First-principles data

With PBEsol, we obtain for tetragonal C2Ge3Mo4SiSr2 in I4mm a longitudinal wave speed cL in a polycrystal of 6.289 km/s, a shear sound speed (polycrystalline) of 3.704 km/s and a θD from elastic constants of 478.5 K.